DFT results

HSEsol run on Cs2NaBiBr6 (No. 225) finished: magnetic moment = 0.00 μB per atom